Calculated properties

EuAl2Ge in Pnma by r²SCAN -> absolute value of the nuclear quadrupole coupling constant of germanium 12.4 MHz, max. NQR freq. (Ge) 2.03 MHz
Y2RhCuGa4 in Amm2 by r²SCAN -> shear elastic modulus 54.0 GPa, elastic modulus (E) 138 GPa, Poisson ratio 0.28, theoretical density 7.26 g/cm3, incompressibility K 101 GPa, A^U 0.70
CsTlThTe3 in P2_1/m by r²SCAN+rVV10 -> NN Th–Te separation 3.02 angstrom, NN Tl–Te separation 3.14 angstrom, NN Cs–Te separation 3.80 angstrom
Pt6ZnSn in P4/mmm, Sn-119 Moessbauer spectrometry by r²SCAN -> isomer shift (IS) at the Sn site relative to CaSnO3 or SnO2 1.50 mm/s, quadrupole splitting (QS) at the Sn site -0.15 mm/s, Vzz at the Sn nucleus 1.81 ×10²¹ V/m², electric field gradient asymmetry η at the tin nucleus 0.00
Y2Ag3GeTe6 in C2/m by r²SCAN+rVV10 -> NN Ag–Te separation 2.86 angstrom, NN Ge–Te separation 2.95 angstrom, NN Y–Te separation 3.05 angstrom
CsMgVI6 in C2 by r²SCAN+U+rVV10 -> formation energy per atom -1.02 eV/atom
Nb4H3S8 in P-6m2 by r²SCAN+rVV10 -> me* 3.30 m0
La2Rh4SbAs3 in P-4m2 by r²SCAN -> mean atomic volume 19.4 Å^3/atom
C3H8ON2 in Fdd2 by r²SCAN+rVV10 -> electron m* (∥ a) 0.86 m0, electron effective mass along the c axis 0.95 m0, electron effective mass along [010] 1.0 m0
YCoGa in Pnma by r²SCAN -> C11 143 GPa, C12 36.8 GPa, C13 50.9 GPa, C22 175 GPa, C23 62.5 GPa, C33 111 GPa
La2IrCu3Ga4 in P-4m2 by r²SCAN -> imaginary part of the dielectric constant due to interband transitions at 0.5 eV 115, imaginary part of the dielectric constant due to interband transitions at 0.75 eV 53, imaginary part of the dielectric constant due to interband transitions at 1 eV 37, imaginary part of the dielectric constant due to interband transitions at 1.25 eV 25, imaginary part of the dielectric constant due to interband transitions at 1.5 eV 23, imaginary part of the dielectric constant due to interband transitions at 2 eV 15
AgAuGa2Te4 in I-4 by r²SCAN+rVV10 -> theoretical direct band gap 0.29 eV, theoretical band-gap energy (incl. SOC) 0.12 eV